DFT results

Crystal; Space group; System; Functional; Integrated spin magnetization in the atom's Voronoi volume [electrons]
monoclinic ZrO2; P21/c; Si on Zr's site next to interstitial O, charge +1, spin 1/2, about C1 symmetry, nucleus: Si with 6 O at 1.73 to 1.87 Å, part of the defect, 1.85 Å from the atom with the most spin; PBEsol on HSE06 geometries; -0.005